Simulation summary

r²SCAN+rVV10 gives tricarbonyl(cycloheptatriene)molybdenum adsorbed on a full inhibitor layer of (dimethylamino)trimethylsilane (bound by SiMe3(NMe2) + H* → SiC3H9* + C2H7N; 2.7 per nm²) on non-crystalline Al2O3 with 7.2 surface OH groups per square nanometer (1.11 nm² cell) (remark: one patch of a glass that a learned potential made; the slab has a lower form) a shortest O–H distance between the molecule and the surface (O in the molecule, H in the surface) of 1.95 Å, a height of the precursor's Mo relative to the undisturbed layer's topmost non-H atom of 1.5 Å and a q_Bader of the adsorbed molecule of -0.02 e.
r²SCAN+rVV10 gives tris(tert-butoxy)(hydroxy)silane adsorbed on methylated a-SiO2 slab modeling SiOCH, bearing 2.8 Si-CH3 groups and 1.4 OH groups per nm² (1.45 nm² cell) (remark: one patch of a glass that a learned potential made; the slab may have a lower form) a shortest O–H distance between the molecule and the surface (O in the molecule, H in the surface) of 1.70 Å, a shortest H–O distance between the molecule and the surface (H in the molecule, O in the surface) of 1.88 Å and a q_Bader of the adsorbed molecule of 0.03 e.
r²SCAN+rVV10 gives Mo(CO)6 adsorbed on a full inhibitor layer of butanoic acid (bound by nPrCOOH + NH2* → C4H7O2* + NH3; 4.3 per nm²), less one molecule per cell, on amorphous Si3N4 with 4.3 NH2 and 4.3 NH per nm² (1.16 nm² cell) (remark: one patch of a glass that a learned potential made; the slab has a lower form) a shortest O–H distance between the molecule and the surface (O in the molecule, H in the surface) of 2.48 Å, a height of the precursor's Mo relative to the undisturbed layer's topmost non-H atom of 1.0 Å and a q_Bader of the adsorbed molecule of -0.03 e.